Calculations on a neutral Va(Ta) center (next to 5 Ge, 8 Ta and 2 V) in Ge6Ta9V [Amm2] (cell size N_atoms = 32) with PBEsol yield a density of states N(E) averaged over approximately EF ± 0.4 eV of 0.594 states/eV per atom.

With MS0, we obtain for Mo substituting for Cr in C11b Cr2Al [I4/mmm] (10% Mo) a density of states N(E) averaged over approximately EF ± 0.4 eV of 0.629 states/eV per atom.

Calculations on a neutral Mg(Pd) center (site 4 of 4) in MgPd9Ti2 [P4/mmm] (cell size N_atoms = 48) with PBEsol yield a density of states N(E) averaged over approximately EF ± 0.4 eV of 0.505 states/eV per atom.

Calculations on a neutral Va(Pt) center in In3Pt2Y2 [C2/m] (cell size N_atoms = 28) with PBEsol yield a density of states N(E) averaged over approximately EF ± 0.4 eV of 0.618 states/eV per atom.

Calculations on a Si(C) center (site 2 of 2) in C4NSc8 [R-3m] (25% Si doping) with HSE06 (remark: doubtful: the average over energy may be far from the value at the Fermi level itself, and can even change the other way) yield a density of states N(E) averaged over approximately EF ± 0.4 eV of 0.396 states/eV per atom.

With r²SCAN, we obtain for Bi2SnZr6 [P31m] a density of states N(E) averaged over approximately EF ± 0.4 eV of 0.607 states/eV per atom.

With r²SCAN, we obtain for Sr2Pt4AlSi3 [P-4m2] a density of states N(E) averaged over approximately EF ± 0.4 eV of 0.501 states/eV per atom.

Calculations on a Pb(Al) center (site 2 of 5) in Al7La2Mg [P-4m2] (substituted fraction x = 1/28) with MN12-SX yield a density of states N(E) averaged over approximately EF ± 0.4 eV of 0.406 states/eV per atom.